First-principles data

GaCu<sub>5</sub>Ge in Cmcm
functional: r2SCAN
ρλ along the worst axis: 13.3 ×10⁻¹⁶ Ω m²

BaCuMgTe3 in Cmcm
functional: r2SCAN+rVV10
ρλ along the worst axis: 67.7 ×10⁻¹⁶ Ω m²

Sn<sub>2</sub>NiY in Cmcm
functional: r2SCAN
ρλ along the worst axis: 25.8 ×10⁻¹⁶ Ω m²

GaZn<sub>6</sub>Au in P-1
functional: r2SCAN
ρλ along the worst axis: 11.5 ×10⁻¹⁶ Ω m²

Y3CuAl3 in C2/m
functional: r2SCAN
ρλ along the worst axis: 42.0 ×10⁻¹⁶ Ω m²
spin polarization P of the electric current: 10 %

RhPd<sub>2</sub>Te<sub>4</sub> in C2/m
functional: r2SCAN
ρλ along the worst axis: 27.2 ×10⁻¹⁶ Ω m²

BiPd<sub>3</sub>Sb in C2/m
functional: r2SCAN
ρλ along the worst axis: 18.6 ×10⁻¹⁶ Ω m²

HfNb3Zn8 in P3m1
functional: r2SCAN
ρλ along the worst axis: 35.8 ×10⁻¹⁶ Ω m²